First-principles data

r2SCAN+rVV10 gives triclinic C14H14N2S3 in P-1 a volume of 10 Å³/atom.
r2SCAN+rVV10 gives rhombohedral TlYIn2Br6 in R3 an elastic constant (C15) of 0.5 GPa.
r2SCAN predicts that orthorhombic La2Rh2In in Immm has a resistivity times mean free path along worst axis of 22.2 ×10⁻¹⁶ Ω m².
r2SCAN gives LiTaTeO6 in R3 a distance to the next valence band of 0.00 eV.
r2SCAN predicts that tetragonal Cu4AuZn8 in I4/mmm has a mean Bader basin volume (Cu) of 12.5 Å³, a mean Bader basin volume (Au) of 21.7 Å³ and a mean Bader basin volume (Zn) of 13.2 Å³.
r2SCAN gives hexagonal Sc2Ni in P-62m an electrons per atom (filled shells, Sc 3d) of 1.9, a band centre from the Fermi level (filled shells, Sc 3d) of -1.43 eV, an electrons per atom (filled shells, Ni 3d) of 8.9 and a band centre from the Fermi level (filled shells, Ni 3d) of -2.05 eV.
r2SCAN predicts that tetragonal Sr2CuAu3Ga4 in P-4m2 has a states at Fermi level with spin-orbit coupling of 0.43 per eV per atom.
r2SCAN shifted to the HSE06 gap predicts that cubic AcInF6 in Fm-3m has a refractive index at long wavelengths of 1.37, an electronic permittivity of 1.89, a refractive index at 589 nm of 1.38, a Abbe number of 86, an onset of direct absorption at 1 per μm of 8.62 eV and a calculated onset above band gap of 0.89 eV.
r2SCAN predicts that orthorhombic CrAu14Zn in Amm2 has a states at Fermi level with spin-orbit coupling of 0.34 per eV per atom.
r2SCAN+rVV10 gives rhombohedral Rb3TaTeSe3 in R3m an electron density of states mass of 2.1 m_e, an effective density of conduction states at 300 K of 7.7e+19 per cm³, a distance to the next conduction band of 0.00 eV, a hole mass of 2.2 m_e, a hole density of states mass of 2.9 m_e and an effective density of valence states at 300 K of 1.2e+20 per cm³.
r2SCAN predicts that Pt3AuO6 in Cmmm has a states at the Fermi level of 0.15 per eV per atom.
r2SCAN predicts that cubic LaAg4In in F-43m has an energy above hull of 0.0 meV/atom, a cohesive energy of 3.26 eV/atom and a density of 8.96 g/cm³.